Computed values

Calculations on a C atom (in a molecule with no bond to the surface; bonded to H and 2 C; one of 5 alike) of intact adsorbed aniline on (101) face of alpha-cristobalite SiO₂ with 2.4 O-bound trimethylsilyl groups and 2.4 OH groups per square nanometre (coverage 0.61 × 10¹⁴ cm⁻²) with r2SCAN ΔSCF on r2SCAN+rVV10 geometries (remark: its lab check passed, but had no case like this; one of several forms of this termination) yield a C 1s core ionization energy (relative to the vacuum level of the surface with no adsorbate, calibrated using one experimental peak) of 289.11 eV.